First-principles data

Crystal & System & Method & Remark & Result \\
\hline
4H-SiC (P63mc) with Bi on 2.08% of the Si sites (1.0×10²¹ cm⁻³) & periodic array of neutral dopants, site beside 4 C (quasi-cubic), at the undoped r2SCAN lattice, site symmetry 3m, no spin-orbit coupling & LAK on r²SCAN geometries & not checked against measurements; another form is close in energy, and other methods may prefer it & magnetic moment per impurity atom 0.76 μ_B; Bi local moment 0.13 μ_B; spin moment on the atoms adjacent to Bi 0.28 μ_B \\
Re-doped 2H-MoTe$_2$ (P63/mmc) with 4.17% of Mo sites substituted (5.4×10²⁰ cm⁻³) & bulk layered crystal, periodic array of neutral dopants, at the undoped r2SCAN+rVV10 lattice, site symmetry mm2, no spin-orbit coupling & r²SCAN on r²SCAN+rVV10 geometries & not checked against measurements; another form is close in energy, and other methods may prefer it & magnetic moment per impurity atom 1 μ_B; Re local moment 0.49 μ_B; spin moment on the atoms adjacent to Re 0.01 μ_B \\